Calculated properties

ordered Zn₀.₇₅Cd₀.₂₅At₂ (space group #164)
functional: HISS+SOC
remark: doubtful: it includes the strain energy of another functional's geometry
E_mix (ref. CdAt₂ and ZnAt₂, both P3̄m1): 4.274 meV atom⁻¹